compound & symmetry & functional & remark & E_f [eV atom⁻¹] \\
\hline
BaCu4P2 & Cmmm & PBEsol & - & -0.45 \\
BaYTe2 & R-3m & r2SCAN & - & -1.82 \\
LaMgAuAg & R3m & LAK & - & -0.51 \\
RbO2Cl & Cmcm & PBEsol & - & -0.77 \\
SrCaZn & P4/nmm & HSE06 & - & -0.08 \\
AgAlO2 & I-42d & r2SCAN+D4 & - & -2.17 \\
K2LiF3 & C2/c & r2SCAN & - & -2.89 \\
Cd2Pt3Si & R-3m & rSCAN & doubtful: it includes the strain energy of another functional's geometry & -0.51 \\
Hf3SeS5 & R3 & PET-OMat-S+D3(BJ) (machine-learned potential) & - & -1.65 \\
Ga2AlPAs2 & Cm & r2SCAN & - & -0.53 \\
ZrCuSn & P-6m2 & SCAN & - & -0.46 \\
SrRu2BGe2 & P4/mmm & HSE06 & doubtful: it includes the strain energy of another functional's geometry & -0.54 \\